Crystal & Symmetry & Functional & Result \\
\hline
Be$_2$Cl$_6$Zn & C222, no. 21 & DFT-PBEsol & heat of formation -1.27 eV/atom \\
KScHf2O6 & Amm2 & DFT-PBE & hole conductivity effective mass (directional harmonic mean) 1.824 m_e \\